Computed values

Q: What does r2SCAN give for an O atom (bonded to 2 In, 1 Ga and 1 Zn; 3.92 Å from the defect) at interstitial H (charge +1; as a hydroxyl; nearest metals Zn at 2.5 Å, In at 2.6 Å, In at 2.6 Å, In at 2.7 Å and Ga at 2.9 Å) in low-density a-InGaZnO$_4$ model with ρ = 5.53 g·cm⁻³ (remark: such values missed their lab check; a learned potential made the glass)?
A: The ¹⁷O C_Q is -3.30 MHz and the EFG asymmetry parameter η is 0.70.

Task: estimate the CCSD(T)//ωB97X-D3(BJ) result for gaseous In(NHMe) (name: (methylamido)indium) (remark: not checked against measurements).
Answer: vertical IP 7.95 eV and first adiabatic ionization energy 7.32 eV

Task: estimate the LDA on r²SCAN+rVV10 geometries result for a free-standing (011) film of 6 cation layers cut from monoclinic (P21/c) Hf0.5Zr0.5O2 (Hf and Zr in alternate planes, bare) (remark: not checked against measurements).
Answer: surface energy per unit area (mean of both faces) 1.75 J/m², E − E(bulk monoclinic P21/c) 685.3 meV per cation and absolute value of the vacuum-level discontinuity across the film 0.00 eV

Task: estimate the RPBE on rescaled r²SCAN geometries result for one additional O atom incorporated in an amorphous W$_4$N matrix (single cell, lowest-energy site, W neighbors at 2.08, 2.09, 2.14 and 2.14 Å, no ZPE) (remark: not checked against measurements; the glass itself settled at a site, which makes this unsure; a most stable site has a host atom moved to another place, and a lower one may have been missed; a learned potential made the glass).
Answer: ΔE$_{sol}$ per atom from triplet O$_2$(g) at the lowest-energy site -2.39 eV

Q: What does rev-vdW-DF2 give for Sc(CH$_3$C(O)CHC(CH$_2$)O) on the Al/Sc-terminated Al$_3$Sc(111) surface?
A: The nearest surface Al distance from adsorbate Sc is 2.75 Å, the shortest scandium-scandium bond from adsorbate to surface is 3.34 Å, the nearest surface Sc distance from adsorbate C is 2.60 Å, the nearest surface Sc distance from adsorbate O is 2.21 Å, the longest C-C bond length in the adsorbate is 1.50 Å and the longest scandium-oxygen bond length in the adsorbate is 2.04 Å.

Task: estimate the r2SCAN result for Mg at the Σ13 (510) symmetric tilt grain boundary about [001] in fcc Cu (Γ = 1/0.98 atoms/nm²) (remark: not checked against measurements).
Answer: free-surface segregation energy, ΔE$_{seg}$^FS, relative to substitutional solute in bulk Cu, for the lowest-energy site on either fracture surface (negative = segregation favored) -0.93 eV

Q: What does PBEsol ΔSCF on r²SCAN+rVV10 geometries give for a surface Ti atom (bonded to 8 Si, and to O of the adsorbate; level with the adsorbate-free surface's top heavy atom; one of 2 alike) beside intact adsorbed hexafluoroacetylacetone (enol) on bare C54-TiSi2(001) (coverage 0.64 per nm²) (remark: its lab check passed, but had no case like this; the thin slab distorts; the surface is metastable, as it has a lower form)?
A: The titanium 2p3/2 core-electron binding energy shift (ΔCEBE) from the same level in the substrate is 0.58 eV.

Q: What does B2GP-PLYP-D3(BJ)//ωB97X-D3(BJ) give for the gas-phase ion-pair formation e⁻ + Ge(SMe)4 → Ge(SMe)3⁺ + SMe⁻ + e⁻ (remark: not checked against measurements)?
A: The thermodynamic threshold energy at 0 K is 7.61 eV.

Q: What does r²SCAN+rVV10 give for polar orthorhombic (Pca21) Hf$_{0.5}$Zr$_{0.5}$O$_2$ with Si on 6.25% of the cation sites ((111) epitaxial film, -2% biaxial strain, alloy modeled by one Hf$_{15}$Zr$_{15}$Si$_2$O$_{64}$ SQS) (remark: not checked against measurements)?
A: The ⟨ε$_∞$⟩ is 4.80.

Q: What does r2SCAN give for an O vacancy in a stack of amorphous Al2O3 between Pt(111) electrodes (2.2 Å from the electrode's outer plane at interface 2, at a site bonded to 2 Al + 1 Pt, 9.9×10¹³ per cm²) (remark: one site in one model)?
A: The electrons donated by the defect to the electrode (Bader) is 1.13 and the minimum Al–Pt separation across the vacancy is 2.55 Å.

Task: estimate the TASK on r²SCAN geometries result for SnO$_2$:Cl (P42/mnm, 3.12% of the O sublattice, [Cl] = 1.7×10²¹ cm⁻³) (periodic impurities in the neutral charge state, lattice vectors from r2SCAN before doping, defect point group C$_{2v}$, SOC off) (remark: the same calculation in HSE06 missed its lab check; another form is close in energy, and other methods may prefer it).
Answer: Burstein–Moss shift of the undoped host at the same electron concentration in the rigid-band approximation 1.736 eV, optical mass m$_{opt}$ of the unperturbed host bands filled to the same electron concentration 0.458 mₑ and unscreened Drude plasma frequency of the pure host with equivalent rigid-band electron doping 2.28 eV

Q: What does ωB97M-V//ωB97X-D3(BJ) give for gaseous YCl3(NCMe) (name: (acetonitrile)trichloroyttrium)?
A: The root-mean-square (RMS) radius of the orbital occupied by the extra electron in the geometry-optimized anion is 1.8 Å.